| crystal | symmetry | theory | result |
|---|---|---|---|
| La4SnTe3 | I4/mmm | r2SCAN+rVV10 | 450 nm reflectance 27 %; 550 nm reflectance 32 %; 633 nm reflectance 34 %; 650 nm reflectance 34 % |
| As₂SbSc₆Te₃ | C2/m | r2SCAN | ρλ along the worst axis 49.7 ×10⁻¹⁶ Ω m² |
| Ca3Pd4Sn2 | C2/m | r2SCAN | ratio of absorption cross-section to particle volume for a small sphere suspended in water at wavelengths of 400 to 700 nm 31 μm²/μm³; ratio of absorption cross-section to particle volume for a small sphere suspended in water at wavelengths of 700 to 1350 nm 5.0 μm²/μm³ |
| Ag₂CrF₇ | C2/c | r2SCAN+U | 44 component of the elastic stiffness tensor in Voigt notation 14.9 GPa; 55 component of the elastic stiffness tensor in Voigt notation 24.2 GPa; 66 component of the elastic stiffness tensor in Voigt notation 28.1 GPa; 15 component of the elastic stiffness tensor in Voigt notation 20.3 GPa; 25 component of the elastic stiffness tensor in Voigt notation 8.8 GPa; 35 component of the elastic stiffness tensor in Voigt notation 9.4 GPa |